Calculations on cubic SnSe (No. 198) with PBEsol yield a formation energy of -0.4 eV per atom. In the lab, SnSe (Pnma) shows a formation enthalpy of -91 kJ/mol, or -0.472 eV/atom.
Calculations on rhombohedral LiBiSe$_2$ (No. 166) with r²SCAN+rVV10 yield a share of the positive part of the expansion at 300 K that modes with a negative Grüneisen parameter cancel, by r2SCAN of 0.00 % and a product of Young's modulus and the square of r2SCAN's mean linear expansion at 300 K with dispersion forces of 48.7 J/(m³ K²).
Calculations on Li2MgSe2 (R3m) with DD-RSH-CAM with spin-orbit coupling yield a computed band gap of 3.4 eV.
Calculations on tetragonal BePtS$_2$ (No. 131) with PBEsol yield a bulk modulus of 117 GPa.
With r²SCAN+rVV10, we obtain for cubic InGa$_3$ (No. 221) a plasma frequency along a of 11.20 eV, a plasma frequency along b of 11.20 eV, a plasma frequency along c of 11.20 eV and a highest plasma frequency of any direction of 11.20 eV.
With r²SCAN's bands fitted to HSE06's (with spin-orbit coupling), we obtain for rhombohedral Bi$_6$TeO$_{12}$ (No. 148) (temperature: 900, bands: hse06, carriers: electrons, doping: 19) a band gap of the bands used, in HSE06 with spin-orbit coupling of 3.35 eV.
With Boltzmann equation in r²SCAN, with As's mass set to 31, we obtain for RbB2AsO6 (Pna21) (temperature: 300, mass of: As, mass: 31.0) a share of the lattice thermal conductivity that is tunnelling between modes at 300 K by the Boltzmann equation in r2SCAN, with one element's mass changed of 27.95 %, a share of the heat-carrying phonons' scattering that is by four-phonon collisions at 300 K by the Boltzmann equation in r2SCAN, with one element's mass changed of 20.1 %, a free path beyond which half of the heat is carried at 300 K by the Boltzmann equation in r2SCAN, with one element's mass changed of 2.1 nm, a lattice thermal conductivity along a at 300 K by the Boltzmann equation in r2SCAN, with one element's mass changed of 1.37 W/(m K), a lattice thermal conductivity along b at 300 K by the Boltzmann equation in r2SCAN, with one element's mass changed of 0.31 W/(m K) and a lattice thermal conductivity along c at 300 K by the Boltzmann equation in r2SCAN, with one element's mass changed of 2.29 W/(m K).
With r²SCAN+rVV10, we obtain for KAu11Ga20 (P4mm) a formation energy of -0.2 eV per atom.
With HSE06, we obtain for monoclinic Rb$_3$Cd$_7$TlIn$_3$Sb$_{13}$ (No. 8) a computed least direct gap of 0.88 eV.
With Boltzmann equation in r²SCAN, we obtain for CuAu-ordered GaAlN2 (P-4m2) (temperature: 300) a mean lattice thermal conductivity in r2SCAN at 300 K of 145.2 W/(m K), a lattice thermal conductivity in its worst direction at 300 K by the Boltzmann equation in r2SCAN of 118.61 W/(m K), a ratio of the best direction's lattice thermal conductivity to the worst's at 300 K by the Boltzmann equation in r2SCAN of 1.34, a mean width of the phonons, as a share of their frequency, at 300 K by the Boltzmann equation in r2SCAN of 0.33 % and a share of the lattice thermal conductivity that is tunnelling between modes at 300 K by the Boltzmann equation in r2SCAN of 0.04 %.
With r²SCAN+rVV10, we obtain for tetragonal HfSn$_2$O$_4$ (No. 135) a formation energy of -2.4 eV per atom.
With PBEsol, we obtain for orthorhombic Mg$_2$HfB$_6$ (No. 65) a volume of 10 Å³ per atom.